Relaxed structures from a DFT study of GaAlAs2 (P-4m2) with Be on 6.25% of the Ga sites (6.8×10²⁰ cm⁻³); ordered alloy, periodic array of neutral dopants, at the undoped r2SCAN lattice

They can include metastable forms, forms that only their symmetry keeps from distorting, and reference structures, such as a clean host or a free molecule. Many lattices were held, and may come from another functional.

A doped cell (16 Al, 32 As, 1 Be and 15 Ga atoms), relaxed in r2SCAN on the undoped crystal's lattice:
64
Lattice="8.0284 8.0284 0 -8.0284 8.0284 0 0 8.0284 11.3381" pbc="T T T"
Ga 0 3.952 0.028
Ga -0.001 8.024 -0.001
Ga -4.013 12.042 0
Ga 4.014 12.039 0.003
Ga 0 12.096 0.03
Be 0.002 16.054 0.003
As 0.001 1.876 1.34
As 0.001 14.174 1.339
As -4.022 6.023 1.422
As 0.001 6.003 1.416
As 4.024 6.024 1.422
As -4.021 10.029 1.42
As 0.001 10.045 1.417
As 4.024 10.025 1.419
Al -2.009 6.016 2.83
Al 2.012 6.016 2.83
Al -6.062 10.024 2.799
Al -2.01 10.034 2.831
Al 2.012 10.034 2.83
Al 6.064 10.024 2.799
Al -1.963 14.054 2.8
Al 1.965 14.054 2.8
As -2.007 8.024 4.248
As 2.009 8.025 4.248
As -6.022 12.029 4.238
As -2.003 12.049 4.239
As 2.005 12.048 4.239
As 6.024 12.029 4.238
As -2.005 16.053 4.241
As 2.007 16.053 4.239
Ga 0.001 4.022 5.667
Ga 0.001 8.027 5.677
Ga -4.013 12.042 5.67
Ga 0 12.033 5.67
Ga 4.015 12.042 5.67
Ga -4.007 16.056 5.671
Ga 0.001 16.056 5.666
Ga 4.009 16.055 5.669
As 0.001 6.02 7.102
As -4.001 10.03 7.1
As 0.001 10.033 7.102
As 4.003 10.032 7.101
As 0 14.046 7.092
As -4.025 14.051 7.101
As 4.027 14.052 7.101
As 0.001 18.066 7.091
Al -1.998 9.989 8.543
Al 2 9.989 8.542
Al -2.009 14.043 8.509
Al 2.01 14.042 8.508
Al -6.028 14.089 8.543
Al 6.031 14.089 8.542
Al -2.009 18.064 8.508
Al 2.011 18.065 8.507
As -2.003 12.032 9.919
As 2.002 12.032 9.919
As -2.022 16.054 9.922
As 2.02 16.053 9.92
As -2.001 20.075 9.919
As 2.002 20.074 9.92
As -6.151 16.053 10.003
As 6.151 16.052 10.003
Ga -4.072 16.054 11.312
Ga 4.071 16.052 11.308
